DFT results

- GaN6Sc2Y3 (#8), neutral nitrogen monovacancy (V_N) (next to 1 Sc and 5 Y), 36-atom cell, chemical potentials of the pure elements: MACE-MPA-0+D3(BJ) (machine-learned potential) energy of formation 3.07 eV
- HfSi4Ti3 (#26), neutral hafnium monovacancy (V_Hf), 32-atom simulation cell: HSE12s DOS within ~0.4 eV of E_F 0.370 states/eV per atom
- CuS3SnY (#40), magnesium substituting for copper (Mg_Cu), 1 out of 6: r2SCAN lattice constant a 10.33 angstrom, lattice parameter b 12.92 angstrom, unit cell dimension c 4.044 angstrom, mean dopant-site bond length (CN = 4) 2.418 angstrom, atomic volume change ΔΩ/Ω_0 1.970 %
- AlRu2Sc3 (#123): PET-MAD-S 1.6 (machine-learned potential) G_VRH 59.93 GPa, E_VRH 151.5 GPa, elastic constant C11 214.6 GPa, elastic constant C12 47.67 GPa, elastic constant C13 69.80 GPa, elastic constant C33 163.8 GPa
- SrAl4O7 (C2/c), Hf substituting for Al (site 2 of 2), 1 in 8: r2SCAN calculated widest gap in the density of states around E_F 3.113 eV, calculated electronic gap between occupied and empty levels 0.343 eV; vs measured: SrAl4O7 (C2/c): optical gap 5.11 eV (powder, doped with 15% Dy3+, combustion synthesis, UV absorption)
- MgSn4Te5 (#87): PBEsol atomic volume 30.2 Å³ per atom
- CdZn5Se3Te3 (Cm): HSE06 calculated widest gap in the density of states around E_F 1.849 eV, calculated electronic gap between occupied and empty levels 1.849 eV
- Br2Li4NNa (#166), (11-20) surface plane, 5.7 Å thick: r2SCAN+D3(BJ)-ATM electron affinity χ 1.48 eV
- BaBeHP (#156), (11-20) surface plane, 17.9 Å thick: PBEsol surface energy γ 0.65 J m⁻²
- Ga5AlP4As2 (Cm): HSE06 lattice constant a 6.780 angstrom, lattice parameter b 11.75 angstrom, unit cell dimension c 6.782 angstrom, D_calc 4.233 g/cc, ⟨d_NN⟩ 2.380 angstrom, β angle of the conventional unit cell 109.4 deg
- B6MnV (#8): mTASK calculated band gap 0.00 eV
- Mg3Bi2 (magnesium bismuthide), (0001) film, ≈14 Å thick, Bi → Sb substitution at the outermost Bi sites: HSE06 calculated band gap 0.74 eV
- AlMoO4 (#65): r2SCAN DOS within ~0.4 eV of E_F 0.222 states/eV per atom
- Cd3SSe2 (#9): r2SCAN formation enthalpy -0.78 eV atom⁻¹
- SiC, P substituting for Si in a sheet, 6.25% P: WC electron affinity χ 2.90 eV
- InSnO3 (P-31m): r2SCAN formation enthalpy -1.62 eV atom⁻¹